First-principles data

Within DFT-PBEsol, S substituting for N (next to 3 Nb and 3 Ta) in Ta2NbN3 (P-6m2) (1 in 12) is found to have a density of states within about 0.4 eV of the Fermi energy of 0.113 states/eV per atom. A N_O center (3-fold site) in monoclinic BiBaO3 (C2/m) (16.7% N) was studied in DFT-PBEsol, where its density of states within about 0.4 eV of the Fermi energy equals 0.158 states/eV per atom. Within DFT-PBEsol, a Hg_S^{0} center (5-fold site) in HgCuBa2S4 (P4/mmm) (32-atom cell) (remark: doubtful) is found to have a density of states within about 0.4 eV of the Fermi energy of 0.142 states/eV per atom. Within DFT-PBEsol, LaB6 (Pm-3m) is found to have a density of states within about 0.4 eV of the Fermi energy of 0.130 states/eV per atom.